When Hf2NbIn (space group Fm-3m) is calculated with r2SCAN+rVV10, the energy of formation is -0.10 eV per atom. When HgGa2Se4 (space group I-42m) is calculated with r2SCAN+rVV10, the energy of formation is -0.58 eV per atom. In the lab, ICl (monoclinic, P21/c) shows a formation enthalpy of -35 kJ/mol. We ran r2SCAN+rVV10 on iodine(I) chloride (space group Aem2) and found that its energy of formation is -0.21 eV per atom. When the Li-Be compound LiBe4 (space group P-3m1) is calculated with DFT (PBEsol), the energy of formation is 0.11 eV per atom. We ran hybrid DFT (HSE06) on the thallium lanthanum oxide TlLaO2 (space group R-3m) and found that its energy of formation is -2.26 eV per atom. We ran DFT (r2SCAN) on PbY2O2 (space group I4/mmm) and found that its energy of formation is -2.80 eV per atom. We ran r2SCAN+rVV10 on SnAsBr (space group P-3m1) and found that its energy of formation is -0.34 eV per atom. We ran r2SCAN+rVV10 on TaC2O4 (space group C2/m) and found that its energy of formation is -1.72 eV per atom. We ran DFT (r2SCAN) on Nd3GdB4O12 (space group Pm) and found that its energy of formation is -3.29 eV per atom. We ran DFT (r2SCAN) on CuGaBr4 (space group P-42c) and found that its energy of formation is -0.78 eV per atom. When the lutetium tantalum carbide LuTaC2 (space group P4/mmm) is calculated with r2SCAN+rVV10, the energy of formation is -0.67 eV per atom. We ran DFT (r2SCAN) on K2C2O5 (space group Amm2) and found that its energy of formation is -1.65 eV per atom. We ran DFT (r2SCAN) on the rubidium lithium hafnium selenide Rb2Li2HfSe4 (space group C2/m) and found that its energy of formation is -1.52 eV per atom. When CaNiGa2 (space group Cmcm) is calculated with DFT (r2SCAN), the energy of formation is -0.50 eV per atom. We ran r2SCAN+rVV10 on ZnV2O6 (space group C2) and found that its energy of formation is -2.32 eV per atom. We ran DFT (r2SCAN) on SbSF (space group Pnma) and found that its energy of formation is -1.20 eV per atom.